Task: estimate the DFT-r2SCAN result for La3Rh2Pt (R-3).
Answer: E$_{form}$ -0.96 eV/atom